Computed values

Within rev-vdW-DF2//r2SCAN+rVV10, the reaction [C6H6N]* + Mo(cht)(CO)3 → [C6H6N]Mo(cht)(CO)2* + CO (Mo(cht)(CO)3 = tricarbonyl(cycloheptatriene)molybdenum) at a full inhibitor layer of aniline (bound by aniline + OH* → C6H6N* + H2O; 4.5 per nm²), less one molecule per cell, on amorphous Al2O3 with 7.2 OH per nm² (1.11 nm² cell) (remark: not checked against measurements; one patch of a glass that a learned potential made; the slab has a lower form) is found to have a reaction energy including product desorption, relative to the separated reactants of 1.30 eV.
the electron-induced ionization and fragmentation of an isolated Co(OAc) molecule into atomic cobalt and a rearranged OAc⁺ ion (2 outgoing electrons) was studied in r2SCAN-D4//ωB97X-D3(BJ) (remark: not checked against measurements), where its thermochemical threshold at 0 K equals 11.55 eV.
Within RPBE//r2SCAN+rVV10, the reaction Si2H6(g) → Si2H5* + H* (dissociative adsorption) at neighbouring atoms of two dimers in one row (bare Ge and bare Ge) on clean Si(001)-(2×1) surface (2.36 nm² surface cell) (remark: not checked against measurements) is found to have a binding energy before reaction (negative if bound) of 0.16 eV.
Within optB88-vdW//rev-vdW-DF2, Al(Me-amd)Cl2/RhAl(110) (Al/Rh termination) (Me-amd: N,N'-dimethylacetamidinate) (remark: the same calculation in rev-vdW-DF2 missed its lab check) is found to have a surface binding energy of the adsorbate, E_b (negative if bound) of -1.86 eV and a formation energy referenced to solid Al and gas-phase CH4, NH3, HCl and H2 of -1.27 eV.
Within rev-vdW-DF2, CC(O)CHCO on Rh(211) is found to have a d_min(C–Rh), adsorbate C to surface Rh of 1.94 Å, a d_min(O–Rh), adsorbate O to surface Rh of 2.15 Å, a longest carbon-carbon bond length in the adsorbate of 1.45 Å, a longest C–O bond in the adsorbed species of 1.32 Å and an internal C-H bond length of the adsorbate of 1.09 Å.
Within B2GP-PLYP-D3(BJ)//ωB97X-D3(BJ), the gas-phase dissociation GaMe2(dmae) → GaMe2 + dmae (dmae: 2-dimethylaminoethoxo) (remark: not checked against measurements) is found to have a BDE at 0 K of 4.92 eV.
the dissociative attachment process e + WCl3(NH2) → Cl + WCl2(NH2)⁻ in the gas phase was studied in PBE0-D3(BJ)//ωB97X-D3(BJ) (remark: not checked against measurements; a ground state's spin is unsure), where its thermochemical threshold at 0 K equals 2.88 eV.
Within r2SCAN+rVV10, the reaction O-H* + MoCl5 → O-MoCl4* + HCl at a full inhibitor layer of aniline (bound by aniline + OH* → C6H6N* + H2O; 4.2 per nm²) on a-HfO2 with an OH site density of 6.7 sites/nm² (1.19 nm² supercell) (remark: not checked against measurements; one patch of a glass that a learned potential made) is found to have a transition-state energy relative to the separated reactants of 1.63 eV, a ΔE_TS, inhibited minus uninhibited surface, each at its best site of 3.57 eV, a reaction energy with the products still adsorbed, referenced to the separated reactants of 0.13 eV and a reaction energy including product desorption, relative to the separated reactants of 0.56 eV.
A Fe-for-In substitution in rhombohedral ZnInGaO4 (indium gallium zinc oxide) [R3m] (modeled as ordered, net defect charge +2 e, N↑ − N↓ = 3) was studied in DFT (PBEsol) (remark: its small supercell probably lowers the symmetry), where its minimum principal value of the onsite force-constant tensor Φ_ii of the iron atom equals 17.5 eV/Å², its on-site force constant of Fe along the intermediate principal axis equals 22.4 eV/Å² and its maximum principal value of the onsite force-constant tensor Φ_ii of the iron atom equals 22.5 eV/Å².
an O vacancy near the interface of amorphous HfO2 on amorphous InGa3Zn2O8 (2.5 Å into the amorphous InGa3Zn2O8 from interface 1, at a site bonded to 2 Ga + 1 In) was studied in DFT (r2SCAN) (remark: one site in one model; shallow levels aren't counted; includes a wider rearrangement of the stack; a lower structure may be missing), where its most stable charge state over the full E_F range of the a-InGa3Zn2O8 bandgap equals 2 e.
an interstitial O2 molecule in amorphous In-Ga-Zn oxide (In:Ga:Zn = 5:1:6) (at a site beside a void where it rests at charge 0 as a triplet O2 molecule, with O bonded to no metal, and O bonded to no metal) was studied in DFT (r2SCAN) (remark: a learned potential made the glass; not checked against measurements, and a related check on crystals missed; one site in one model; includes a lasting rearrangement of the glass), where its (0/2-) defect level below the bottom of the conduction band equals 0.39 eV and its (-/2-) defect level below the bottom of the conduction band equals 0.34 eV.
The reaction O-H* + MoO2Br2 → O-MoO2Br* + HBr at a full inhibitor layer of (dimethylamino)trimethylsilane (bound by SiMe3(NMe2) + H* → SiC3H9* + C2H7N; 2.8 per nm²), less one molecule per cell, on a-SiO2 with an OH site density of 4.1 sites/nm² (10 Pa gas pressure, 1.45 nm² cell) was studied in transition-state theory on rev-vdW-DF2//r2SCAN+rVV10 (remark: not checked against measurements; one patch of a glass that a learned potential made; the slab has a lower form; with estimated vibrations), where its Arrhenius activation energy of the reaction from the adsorbed state at 400 °C equals 0.72 eV, its log10 of the first-order rate constant for reaction of the adsorbed species, in s⁻¹, at 400 °C equals 7.3, its log10(k_−1/s⁻¹) for the reverse step at 400 °C equals 9.0, its Arrhenius activation energy for desorption of the gaseous product at 400 °C equals 0.23 eV, its 400 °C desorption rate constant of the gaseous product, as log10(k/s⁻¹) equals 13.0 and its log10 of the reaction probability per impingement at T = 400 °C equals -7.2.
Within r2SCAN+rVV10, one NH3 molecule in amorphous sp²-bonded BN (at one cell's lowest site, centred 2.03 Å from the nearest atom of the undisturbed glass, closest contact N to B 1.53 Å) (remark: not checked against measurements; the glass is a bond-switching model; bonds of the glass change; for the intact gas, which may also react with the glass) is found to have a gas insertion energy E_ins (w.r.t. the free gas, negative for binding) of -2.88 eV and a vibrational zero-point contribution to the solution energy E_sol of 0.18 eV.
lanthanum-doped zinc blende Ga0.75Sc0.25N, 2.08 at.% on the cation sublattice (fully relaxed, single Ga35Sc12LaN48 SQS) was studied in DFT (r2SCAN) (remark: not checked against measurements), where its ΔE vs. wurtzite (B4) equals 59.5 meV per formula unit.
Within DFT (r2SCAN), a Ga atom (bonded to 4 O; 2.36 Å from the defect) at interstitial H (charge -1; as a hydroxyl; nearest metals Ga at 2.4 Å, Ga at 2.4 Å, Ga at 2.8 Å, Ga at 3.0 Å and Ga at 3.3 Å) in glassy Ga2O3 (remark: such values missed their lab check; a learned potential made the glass; metals trap two of the electrons, and in HSE06 such forms are almost never as stable as charge +1; includes a lasting rearrangement of the glass) is found to have a NQCC C_Q for Ga-71 of -14.8 MHz and a quadrupole asymmetry parameter η of 0.66.
H in an interstitial position in beta-silicon nitride [P6_3/m] (μ_tot(q = +1) = 0 μB, μ_tot(q = 0) = 1 μB, q = +1 in a metastable atomic configuration) was studied in hybrid DFT (HSE06) (remark: a lower electronic state was found; one charge is never the lowest (negative U); the carrier changes its orbital on the way; one vibration describes it poorly; such barriers missed their lab check, and real ones can be far lower), where its classical thermal barrier for hole capture from the 1D configuration-coordinate model, starting charge state 0 equals 0.15 eV.